| Formula | Space group | Method | Remark | Mixing energy relative to CaAg2Se4 and MgAg2Se4 in the I41/a structure [meV/atom] |
|---|---|---|---|---|
| Ag4 Ca1 Mg1 Se8 | I-4, tetragonal | r2SCAN | doubtful: the cell and its end members may not have kept one structure | 2.729 |